r2SCAN+rVV10 with HSE06 band edges gives a film of Fm-3m ScS (100) on F-43m AlAs (100) (remark: this method failed a lab check: a barrier's change between two metals on one substrate) an n-type SBH of 0.755 eV and a p-type SBH of 1.22 eV.
r2SCAN+rVV10 with HSE06 band edges gives a film of I-4 Ni3P (110) on F-43m ZnS (110) (remark: this method failed a lab check: a barrier's change between two metals on one substrate) an n-type SBH of 1.76 eV and a p-type SBH of 1.65 eV.
r2SCAN+rVV10 with HSE06 band edges predicts that a film of Cmcm TaB (010) on P-3m1 Ge2Sb2Te5 (0001) (remark: this method failed a lab check: a barrier's change between two metals on one substrate) has an n-type SBH of 0.106 eV and a p-type SBH of 0.227 eV.
r2SCAN+rVV10 with HSE06 band edges gives a film of Fm-3m Co (100) on R-3m NaYS2 (10-14) (remark: this method failed a lab check: a barrier's change between two metals on one substrate) an n-type SBH of 0.729 eV and a p-type SBH of 2.45 eV.
r2SCAN+rVV10 with HSE06 band edges gives a film of I4_1md NbAs (103) on F-43m SiGe (110) (remark: this method failed a lab check: a barrier's change between two metals on one substrate) an n-type SBH of 0.824 eV and a p-type SBH of 0.185 eV.
r2SCAN+rVV10 with HSE06 band edges predicts that a film of P4/mbm V3B2 (100) on C2/c Ba2ZnO3 (001) (remark: this method failed a lab check: a barrier's change between two metals on one substrate) has an n-type SBH of 0.474 eV and a p-type SBH of 4.00 eV.
r2SCAN+rVV10 with HSE06 band edges gives a film of Fm-3m NbN (100) on P-4m2 HgCdTe2 (001) [zincblende (100)] (remark: this method failed a lab check: a barrier's change between two metals on one substrate) an n-type SBH of -0.415 eV and a p-type SBH of 0.847 eV.
r2SCAN+rVV10 with HSE06 band edges predicts that a film of Fm-3m ScS (100) on I4/mcm Ba3SiO5 (001) (remark: this method failed a lab check: a barrier's change between two metals on one substrate) has an n-type SBH of 1.60 eV and a p-type SBH of 3.34 eV.
r2SCAN+rVV10 with HSE06 band edges predicts that a film of Im-3m Nb (100) on Pnma Cs2S (001), fit 4 (remark: this method failed a lab check: a barrier's change between two metals on one substrate) has an n-type SBH of 0.575 eV and a p-type SBH of 2.64 eV.
r2SCAN+rVV10 with HSE06 band edges predicts that a film of P-6m2 WC (10-10) on Pm-3m Ca3PN (100), fit 2 (remark: this method failed a lab check: a barrier's change between two metals on one substrate) has an n-type SBH of 0.855 eV and a p-type SBH of 0.764 eV.
r2SCAN+rVV10 with HSE06 band edges gives a film of Fm-3m Cu (100) on I4/mmm Ba2ZrS4 (001) (remark: this method failed a lab check: a barrier's change between two metals on one substrate) an n-type SBH of -0.863 eV and a p-type SBH of 2.23 eV.
r2SCAN+rVV10 with HSE06 band edges predicts that single-layer WS2 in contact with Os (0001) (remark: this method failed a lab check: a barrier's change between two contacts, against spectra) has an n-type SBH of 0.688 eV and a p-type SBH of 1.38 eV.
r2SCAN+rVV10 with HSE06 band edges predicts that single-layer PdSe2 in contact with NbSe2 (remark: this method failed a lab check: a barrier's change between two contacts, against spectra) has an n-type SBH of 1.68 eV and a p-type SBH of 0.566 eV.
r2SCAN+rVV10 with HSE06 band edges predicts that Fd-3m YIr2(100) on I4/mmm Sr3Ti2O7(001) (remark: this method failed a lab check: a barrier's change between two metals on one substrate) has an n-type SBH of 0.168 eV and a p-type SBH of 3.28 eV.
r2SCAN+rVV10 with HSE06 band edges gives the Tl (0001)–SrMoO4 (001) (scheelite type) interface an n-type SBH of 0.699 eV.
r2SCAN+rVV10 with HSE06 band edges predicts that P21/m Ta2Se3(10-1) on P-3m1 Pr2O2Se(0001) (remark: this method failed a lab check: a barrier's change between two metals on one substrate; 4f levels left out) has an n-type SBH of 1.22 eV and a p-type SBH of 1.78 eV.